DFT-PBEsol predicts that Ba2FePbF6 [P4/mmm] (on the lattice of Ba2FePbO6) has a mean nearest-neighbor separation of 2.138 Å and a mean radius of the first coordination shell around the fluorine site of 2.027 Å.

hybrid DFT (HSE06) gives elpasolite GaKCs$_2$F$_6$ (+3% uniaxial strain along [001], other dimensions held) a mean nearest-neighbor separation of 2.252 Å, a shortest Ga–neighbor distance in the first coordination shell of 1.916 Å and a longest Ga–neighbour distance in the first coordination sphere of 1.932 Å.

DFT (r2SCAN) predicts that monoclinic Sn$_4$La$_3$Ge$_2$ [No. 12] (on the lattice of La3Al4Ge2) has a mean nearest-neighbor separation of 2.723 Å and a Sn-site bond length averaged over the 3 nearest neighbours of 2.664 Å.

DFT (r2SCAN) gives BaLa2Ir [R-3m] (+1% biaxial strain in the (0001) plane, other dimensions held) a mean nearest-neighbor separation of 3.253 Å, a shortest Ir–neighbor distance in the first coordination shell of 2.892 Å and a longest Ir–neighbour distance in the first coordination sphere of 2.892 Å.

DFT (r2SCAN) predicts that rhombohedral Ni$_2$PtGe$_4$ [No. 166] (+2.4% biaxial strain in the (0001) plane, other dimensions held) has a mean nearest-neighbor separation of 2.487 Å, a shortest Pt–neighbor distance in the first coordination shell of 2.573 Å and a longest Pt–neighbour distance in the first coordination sphere of 2.623 Å.

hybrid DFT (HSE06) gives tetragonal Ti$_4$N$_2$O$_5$ [No. 108] (on the lattice of Zr4N2O5) a mean nearest-neighbor separation of 1.903 Å and a mean radius of the first coordination shell around the titanium site of 2.191 Å.

DFT (r2SCAN) predicts that Ta2GaC MAX phase [P63/mmc] (+2.25% uniaxial strain along [1-100], other dimensions held) has a mean nearest-neighbor separation of 2.344 Å, a shortest C–neighbor distance in the first coordination shell of 2.184 Å and a longest C–neighbour distance in the first coordination sphere of 2.202 Å.

hybrid DFT (HSE06) predicts that monoclinic Ga$_2$Rb$_2$As$_2$O [No. 12] (on the lattice of Rb2In2As2O) has a mean nearest-neighbor separation of 2.464 Å and a mean radius of the first coordination shell around the gallium site of 1.952 Å.

DFT (r2SCAN) gives scheelite-type LuVO4 [I41/a] (+0.75% shear strain between [001] and [100]) a mean nearest-neighbor separation of 1.824 Å, a shortest V–neighbor distance in the first coordination shell of 1.728 Å and a longest V–neighbour distance in the first coordination sphere of 1.730 Å.

DFT (r2SCAN) predicts that RhPb2 [Fddd] (on the lattice of RhIn2) has a mean nearest-neighbor separation of 2.743 Å and a Pb-site bond length averaged over the 4 nearest neighbours of 2.805 Å.

DFT-PBEsol gives monoclinic BiFe$_2$Sr$_2$SbN [No. 8] (on the lattice of Sr2Fe2BiAsN) a mean nearest-neighbor separation of 2.245 Å and a Sb-site bond length averaged over the 3 nearest neighbours of 2.529 Å.

DFT (r2SCAN) gives hexagonal AlNb$_2$TiC$_2$ [No. 194] (+1.12% shear strain between [1-100] and [0001]) a mean nearest-neighbor separation of 2.273 Å, a shortest Nb–neighbor distance in the first coordination shell of 2.150 Å and a longest Nb–neighbour distance in the first coordination sphere of 2.165 Å.

DFT (r2SCAN) predicts that trigonal Nb$_2$VCN$_2$ [No. 164] (on the lattice of TaNb2CN2) has a mean nearest-neighbor separation of 2.192 Å and a V-site bond length averaged over the 6 nearest neighbours of 2.188 Å.

hybrid DFT (HSE06) gives monoclinic ordered In$_{0.6}$Al$_{0.4}$P$_{0.2}$Sb$_{0.8}$ [No. 8] (+3% shear strain between [010] and [001]) a mean nearest-neighbor separation of 2.613 Å, a shortest P–neighbor distance in the first coordination shell of 2.391 Å and a longest P–neighbour distance in the first coordination sphere of 2.594 Å.

hybrid DFT (HSE06) predicts that BaSr3SeTe3 [Amm2] (+2% biaxial strain in the (010) plane, other dimensions held) has a mean nearest-neighbor separation of 3.317 Å, a shortest Ba–neighbor distance in the first coordination shell of 3.385 Å and a longest Ba–neighbour distance in the first coordination sphere of 3.525 Å.

DFT (r2SCAN) predicts that SnGePb4 [Cm] (-3% uniaxial strain along [010], other dimensions held) has a mean nearest-neighbor separation of 2.760 Å, a shortest Sn–neighbor distance in the first coordination shell of 2.638 Å and a longest Sn–neighbour distance in the first coordination sphere of 2.905 Å.